Simulation summary

a C vacancy with added 2 H near the interface of nitrided SiO2 on the polar faces of 4H-SiC, 3.8 Å into the 4H-SiC from interface 1, the Si face, (0001), of 4H-SiC against nitrided SiO2 by HSE06 (remark: one site in one model; not checked against measurements) -> passivation energy (negative if exothermic) relative to molecular H2, for EF at the 4H-SiC mid-gap -0.23 eV
wurtzite aluminum nitride in P6_3mc, Ga-Hf pair (Ga_Al–Hf_Al), charge 0, spin 1/2, about C1 symmetry, nucleus: Al with 4 N at 1.87 to 1.89 Å, 3.27 Å from the atom with the most spin by PBEsol on HSE06 geometries -> e²qQ/h of ²⁷Al 1.32 MHz, local spin population from Voronoi analysis 0.010 electrons
amorphous In-Ga-Zn oxide (In:Ga:Zn = 3:1:1), O atom (bonded to 3 In; 2.39 Å from the defect) at interstitial H (charge -1; as H on metal; nearest metals Zn at 1.9 Å, In at 1.9 Å, In at 2.1 Å, In at 3.1 Å and In at 3.2 Å) by HSE06 on r²SCAN geometries (remark: such values missed their lab check; a learned potential made the glass; usually not the lowest form at this charge; includes a lasting rearrangement of the glass) -> ¹⁷O quadrupolar coupling constant C_Q 6.05 MHz
neutral aqueous hydrolysis of Si(OH)2F–OSiH3 (a cluster mimicking SiO2) at the Si–O bond, associative reaction in pure water with 6 more waters included explicitly by LC-ωPBE-D3(BJ)/SMD//B3LYP-D4 (remark: this method missed its lab check) -> Gibbs energy change ΔG for forming the prereaction complex from the separated reactants at 25 °C 11.7 kJ mol⁻¹, free energy of the Si–O bond-forming transition state TS1 relative to the isolated reactants at 25 °C 39.6 kJ mol⁻¹, relative free energy ΔG of the adduct IM1 at 25 °C (separated reactants taken as zero) 30.5 kJ mol⁻¹, Gibbs free energy of the second intermediate (adduct) relative to the separated reactants at 25 °C 45.9 kJ mol⁻¹, ΔG(INT3, adduct) vs. separated reactants at 25 °C 46.9 kJ mol⁻¹, ΔG(separated reactants → product complex) at 25 °C 23.1 kJ mol⁻¹
Sb substituted for one Ta atom 0.6 Å beneath the N-terminated (10-11) surface of ε-TaN, Sb moves off-site on relaxation by BEEF-vdW on rescaled rev-vdW-DF2 geometries (remark: the same calculation in rev-vdW-DF2 missed its lab check on pure metals; metastable, as a structure with a displaced host atom lies lower) -> substitution energy E_sub with SbH3 gas minus 3/2 H2 as the Sb reservoir and solid Ta as the Ta reservoir 0.01 eV
an O vacancy with added H and F near the interface of orthorhombic Hf0.5Zr0.5O2(100) on amorphous SiO2, 0.7 Å into the orthorhombic Hf0.5Zr0.5O2 from interface 1 by r²SCAN (remark: one site in one model; one charge is only metastable; the same calculation in HSE06 missed its lab check) -> defect charge transition energy (+2/+1) above the valence band edge of orthorhombic Hf0.5Zr0.5O2 4.52 eV
solid Bi(C3HF6O)3(py)2 (C3HF6O has SMILES [O-]C(C(F)(F)F)C(F)(F)F), molecular crystal structure, sp. gr. P32, primitive cell containing 3 f.u. by rev-vdW-DF2 (remark: this method missed its lab check on differences between like compounds) -> zero-point contribution to ΔH_sub -4.5 kJ mol⁻¹
bare, unpassivated (001) surface of the monoclinic polymorph of ZrO2, C atom (in C2H5S; bonded to 2 H, C and S) of reacted EtSH (split into C2H5S (on Zr) and H (on O)), θ = 0.93 nm⁻² by PBEsol ΔSCF on r²SCAN+rVV10 geometries (remark: its lab check passed, but had no case like this; the surface is metastable, as it has a lower form; other products may be lower) -> EB(C 1s) (adsorbate-free surface E_vac = 0, calibrated to one experimental line) 290.31 eV
bixbyite yttrium oxide, Ge-vacancy pair (Ge_Y–V_O), charge -2, spin 1/2, on the Y site with 6 O at a mean 2.28 Å, about C1 symmetry, nucleus: O with 4 Y at 2.27 to 2.36 Å, 3.7 Å from the atom with the most spin by r²SCAN on HSE06 geometries (remark: in a test radical the isotropic part was over 25% off the all-electron value) -> isotropic ¹⁷O hyperfine constant A_iso -9.62 MHz, A_dip(¹⁷O) (A∥ = A_iso + 2A_dip) -3.09 MHz
OOH on Ru(0001) with 1.3 hfac nm⁻² preadsorbed, 1.59 nm² cell, hfac: hexafluoroacetylacetonate by rev-vdW-DF2 -> shortest O-Ru distance (adsorbate O, surface Ru) 2.12 angstrom, O–O bond length in the adsorbate 1.53 angstrom, intramolecular O–H bond length of the adsorbed species 0.98 angstrom
reaction ScCp3* + H* → ScCp2* + CpH* on Al/Sc-terminated Al3Sc(111) precovered with 6.9 H per nm², slab cell with a surface area of 2.03 nm² by harmonic transition-state theory on rev-vdW-DF2 (remark: this method missed its lab check on clean surfaces' barriers; the surface itself rearranges; the search may have missed a lower arrangement of the layer; a lower path, on which other bonds change too, may exist; only an estimate, as no saddle converged; may be too fast, as any rise to the separated fragments isn't counted) -> base-10 logarithm of the per-site forward rate constant in s⁻¹ at 200 °C and unit coverages -7.8, base-10 logarithm of the per-site forward rate constant in s⁻¹ at 300 °C and unit coverages -4.0, base-10 logarithm of the per-site forward rate constant in s⁻¹ at 400 °C and unit coverages -1.3
near-interfacial V_O defect containing 2 added F atoms, a-ZrO2 on a-Al2O3, 0.1 angstroms inside the Al2O3 (amorphous) from interface 1 by HSE06 (remark: one site in one model; a metastable level; the glass itself may hold the carrier; a nearby site is lower; a lower state of another sort isn't counted; includes a wider rearrangement of the stack; involves a charge at which the stack's own anions bond to each other; its depth differs with its charge; this method missed its lab check) -> +2/+1 CTL referenced to the VBM of amorphous ZrO2 0.99 eV
unpassivated germanium (100) in the p(2×2) tilted-dimer structure, C atom (bonded to H, 2 C and Zr; one of 5 alike) of intact adsorbed ZrCp(NMe2)3, θ = 0.78 nm⁻² by r²SCAN ΔSCF on r²SCAN+rVV10 geometries (remark: its lab check passed, but had no case like this; less sure, as electrons probably drifted into a level that the hole pulls down) -> EB(C 1s) (adsorbate-free surface E_vac = 0, calibrated to one experimental line) 290.87 eV
uncovered (0001) surface of the hexagonal phase of La2O3, ordered monolayer of the sulfonic acid C4H10O3S (R-SO3H → RSO3* + H*, R = butyl, H* on a surface anion), coverage 2.99 molecules nm⁻², 2 per surface cell by rev-vdW-DF2 (remark: this kind of calculation missed its lab check; such changes were mostly too negative; includes a rearrangement of the surface) -> change in work function after coating, taken as the vacuum-level step with band bending neglected -1.36 eV
AlH(CH3)2 adsorbate on the Al-terminated (100) surface of RuAl precovered with 2.5 C₂H₅C₅H₄ per nm², slab cell with a surface area of 1.61 nm² by RPBE//rev-vdW-DF2 (remark: the search may have missed a lower arrangement of the layer; a rough estimate, and no saddle) -> ΔE_pen of the molecule through the layer, relative to the free gas-phase molecule 0.90 eV
Mg in place of one Si atom 5.6 Å below the Si-terminated ZrSi2(021) surface, axes c < a < b by RPBE on rescaled rev-vdW-DF2 geometries (remark: the same calculation in rev-vdW-DF2 missed its lab check on pure metals) -> ΔE_sub (Mg from Mg(s), Si to Si(s)) 1.45 eV